Computed values

MACE-MPA-0 (machine-learned potential) predicts that ordered In0.5Al0.5YN2 (P-4m2) has a c44 of 40.64 GPa, a VRH Poisson's ratio of 0.316, a polycrystalline longitudinal sound velocity of 6.167 km/s, an isotropic aggregate VS of 3.200 km/s and a ΘD (elastic) of 432.2 K.